- Fe1 Ir4 Ru1 (#47): MACE-MPA-0 (machine-learned potential) bulk modulus 348 GPa